Calculated properties

compound  space group  case  theory  remark  result
MgIn₂SiP₄(102) surface  #121  slab: large  the study of adsorption in HSE06+D4 (starting from r2SCAN+rVV10's structures)  -  HSE06-D4 Ead of H -0.07 eV
NaBaHfSbO6  P42/nnm  -  HSE06 hybrid DFT  -  formation enthalpy -2.52 eV/atom
cubic pyrochlore Y₂Ge₂O₇(331) surface  -  -  r2SCAN meta-GGA  may be polar  γ_surf 1.57 J m-2
CaPrGe3  Cmcm  -  r2SCAN meta-GGA  -  calculated density 5.53 g cm⁻³; energy relative to the most stable decomposition products 74 meV/atom; electronic density of states at the Fermi level N(EF) 0.37 per eV per atom
Ge12Sb  C2/m  -  r2SCAN+rVV10  -  theoretical electronic band gap 0.00 eV
Zr30BeIn4Bi18N  P31m  (10-11) surface  DFT (PBEsol)  -  γ_surf 1.31 J m-2
Mn₅GaB₂  #140  -  r2SCAN meta-GGA  -  formation enthalpy -0.23 eV/atom
Ba₂ZrNbO₆  #147  -  r2SCAN meta-GGA  -  calculated density 6.07 g cm⁻³; energy relative to the most stable decomposition products 110 meV/atom; E_coh 6.57 eV/atom
Be₃WN₄  #215  -  r2SCAN+rVV10  -  calculated density 6.23 g cm⁻³; energy relative to the most stable decomposition products 21 meV/atom; E_coh 5.90 eV/atom
Ba₃(O₂)₇  #12  -  r2SCAN+rVV10  with most of the surface rearranged  fractional area of the dominant set of symmetry-equivalent faces on the Wulff polyhedron 57 %; elongation ratio of the Wulff shape 1.03; sphericity of the Wulff shape 0.76
ScVFe₂  #225  compare: elements  DFT-LDA  -  theoretical LDA band gap 0.00 eV
ZnBe₂SeS₂(110) surface  #36  -  r2SCAN+rVV10  -  γ_surf 0.67 J m-2